{"compound": "trigonal Mo2N3W", "space_group": "P-3m1, trigonal", "system": "(0001)-plane biaxial strain: +0.8%", "method": "LAK", "density of states within about 0.4 eV of the Fermi energy [states/eV per atom]": 0.446}
{"compound": "orthorhombic MoS8TaW2", "space_group": "Pmm2, orthorhombic", "system": "+2.4% [100] uniaxial strain", "method": "r2SCAN", "density of states within about 0.4 eV of the Fermi energy [states/eV per atom]": 0.212}
{"compound": "hexagonal FeNiSn2", "space_group": "P6/mmm, hexagonal", "system": "under 12 GPa pressure", "method": "PW91", "density of states within about 0.4 eV of the Fermi energy [states/eV per atom]": 0.674, "electron spin polarization in an energy window around EF [%]": -21.01, "max. atomic spin moment ms [μ_B]": 1.723}
{"compound": "rhombohedral Ir8Nb2TaTi", "space_group": "R3m, rhombohedral", "method": "PBEsol", "density of states within about 0.4 eV of the Fermi energy [states/eV per atom]": 1.035}
{"compound": "orthorhombic GeNi4Si", "space_group": "Pmn21, orthorhombic", "system": "-1% [010] uniaxial strain", "method": "PBEsol", "density of states within about 0.4 eV of the Fermi energy [states/eV per atom]": 0.443, "E(ε) − E(0) [meV atom⁻¹]": 0.429, "uniaxial normal stress (compression negative) [GPa]": -1.516}
{"compound": "cubic Li5O8V4", "space_group": "F-43m, cubic", "method": "PBE", "remark": "not the ground state; doubtful", "density of states within about 0.4 eV of the Fermi energy [states/eV per atom]": 0.474, "electron spin polarization in an energy window around EF [%]": 88.60, "max. atomic spin moment ms [μ_B]": 1.996}
{"compound": "rhombohedral CoPtRu2Si8", "space_group": "R3m, rhombohedral", "method": "PBEsol", "density of states within about 0.4 eV of the Fermi energy [states/eV per atom]": 0.366}
{"compound": "hexagonal C3Mo2SiTi2", "space_group": "P63/mmc, hexagonal", "system": "(0001)-plane biaxial strain: -2.4%", "method": "PBE", "density of states within about 0.4 eV of the Fermi energy [states/eV per atom]": 0.464, "E(ε) − E(0) [meV atom⁻¹]": 19.15, "average in-plane stress (tensile positive) [GPa]": -11.25}
{"compound": "trigonal CN5Ti6", "space_group": "P-3m1, trigonal", "method": "WC", "density of states within about 0.4 eV of the Fermi energy [states/eV per atom]": 0.371}
{"compound": "orthorhombic PRu2", "space_group": "Pnma, orthorhombic", "system": "(001)-plane biaxial strain: +0.5%", "method": "r2SCAN", "density of states within about 0.4 eV of the Fermi energy [states/eV per atom]": 0.854}
{"compound": "CdNiTe2", "space_group": "Cm", "method": "PBE", "density of states within about 0.4 eV of the Fermi energy [states/eV per atom]": 0.818}
{"compound": "tetragonal Ca3CrReSe7", "space_group": "I4mm, tetragonal", "method": "PBEsol", "density of states within about 0.4 eV of the Fermi energy [states/eV per atom]": 0.550, "electron spin polarization in an energy window around EF [%]": 13.57, "max. atomic spin moment ms [μ_B]": 2.925}
{"compound": "tetragonal O8V3Zr", "space_group": "P-4m2, tetragonal", "method": "PBE", "density of states within about 0.4 eV of the Fermi energy [states/eV per atom]": 0.525, "electron spin polarization in an energy window around EF [%]": 95.60}
{"compound": "orthorhombic Al8Cu2IrNi5", "space_group": "Cmmm, orthorhombic", "system": "-1.2% [100] uniaxial strain", "method": "PBE", "density of states within about 0.4 eV of the Fermi energy [states/eV per atom]": 0.361}
{"compound": "orthorhombic Ag2Cu7NiPt2", "space_group": "Pmmm, orthorhombic", "system": "under 8 GPa pressure", "method": "PBEsol", "remark": "doubtful: the average over energy may be far from the value at the Fermi level itself, and can even change the other way", "density of states within about 0.4 eV of the Fermi energy [states/eV per atom]": 0.453}
{"compound": "orthorhombic Ge2Si8Ta2W3", "space_group": "Fmm2, orthorhombic", "method": "PBEsol", "density of states within about 0.4 eV of the Fermi energy [states/eV per atom]": 0.255}
{"compound": "W8CoPtSi2", "space_group": "P422", "method": "PBEsol", "density of states within about 0.4 eV of the Fermi energy [states/eV per atom]": 0.524}
{"compound": "monoclinic NbSe8TaV2", "space_group": "C2/m, monoclinic", "method": "LDA", "density of states within about 0.4 eV of the Fermi energy [states/eV per atom]": 0.765}
{"compound": "tetragonal AlCuMnSn", "space_group": "P4mm, tetragonal", "system": "(001)-plane biaxial strain: +3.6%, cell clamped out of plane", "method": "PBE", "density of states within about 0.4 eV of the Fermi energy [states/eV per atom]": 0.543, "max. atomic spin moment ms [μ_B]": 2.850}
{"compound": "orthorhombic AlGaTi2", "space_group": "Pmm2, orthorhombic", "system": "under uniaxial strain of +3% in the [100] direction, other dimensions fixed", "method": "LDA", "density of states within about 0.4 eV of the Fermi energy [states/eV per atom]": 0.804, "E(ε) − E(0) [meV atom⁻¹]": 8.303, "uniaxial normal stress (compression negative) [GPa]": 6.261}
{"compound": "Ge2Sc2Te5", "space_group": "P-3m1", "system": "P-3m1 order with 14% unlike pairs", "method": "SCAN", "density of states within about 0.4 eV of the Fermi energy [states/eV per atom]": 0.193}
{"compound": "RbOs2O6", "space_group": "Fd-3m", "system": "+1% biaxial strain in the (001) plane", "method": "PBEsol", "density of states within about 0.4 eV of the Fermi energy [states/eV per atom]": 0.602, "E(ε) − E(0) [meV atom⁻¹]": 2.110, "average in-plane stress (tensile positive) [GPa]": 2.458}
{"compound": "In5TlBi6", "space_group": "P-4m2", "method": "PBEsol", "remark": "doubtful", "density of states within about 0.4 eV of the Fermi energy [states/eV per atom]": 0.328}
{"compound": "orthorhombic HfNb2O8Zr", "space_group": "Pmm2, orthorhombic", "system": "(001)-plane biaxial strain: +0.75%", "method": "r2SCAN", "remark": "doubtful: the average over energy may be far from the value at the Fermi level itself, and can even change the other way", "density of states within about 0.4 eV of the Fermi energy [states/eV per atom]": 0.504}
{"compound": "orthorhombic Au5Ir5NaY", "space_group": "Cmm2, orthorhombic", "method": "vdW-DF-cx", "density of states within about 0.4 eV of the Fermi energy [states/eV per atom]": 0.698}
{"compound": "monoclinic C2N4Nb3Ta3", "space_group": "Pm, monoclinic", "system": "(010)-plane biaxial strain: -0.5%", "method": "PBEsol", "density of states within about 0.4 eV of the Fermi energy [states/eV per atom]": 0.241}
{"compound": "CSi5", "space_group": "P-6m2", "system": "-0.5% biaxial strain in the (0001) plane", "method": "PBEsol", "density of states within about 0.4 eV of the Fermi energy [states/eV per atom]": 0.159, "E(ε) − E(0) [meV atom⁻¹]": 0.537, "average in-plane stress (tensile positive) [GPa]": -1.029}
{"compound": "RbFe2S3", "space_group": "Cmcm", "system": "+1.6% uniaxial strain along [100], other dimensions held", "method": "PBE", "density of states within about 0.4 eV of the Fermi energy [states/eV per atom]": 0.629, "electron spin polarization in an energy window around EF [%]": -10.29, "max. atomic spin moment ms [μ_B]": 0.376, "E(ε) − E(0) [meV atom⁻¹]": 0.275, "uniaxial normal stress (compression negative) [GPa]": 0.416}
{"compound": "orthorhombic O5VW", "space_group": "Pmn21, orthorhombic", "method": "PBEsol", "density of states within about 0.4 eV of the Fermi energy [states/eV per atom]": 0.236, "electron spin polarization in an energy window around EF [%]": 60.42}
{"compound": "orthorhombic Ir3O8", "space_group": "Cmmm, orthorhombic", "method": "PBE", "density of states within about 0.4 eV of the Fermi energy [states/eV per atom]": 0.713}
{"compound": "monoclinic ReS8TaV2", "space_group": "P2/m, monoclinic", "system": "fixed TaW2ReS8 cell", "method": "LDA", "density of states within about 0.4 eV of the Fermi energy [states/eV per atom]": 0.592}
{"compound": "monoclinic Nb2O8TiW", "space_group": "Cm, monoclinic", "system": "+1.5% [001] uniaxial strain", "method": "LDA", "density of states within about 0.4 eV of the Fermi energy [states/eV per atom]": 0.382}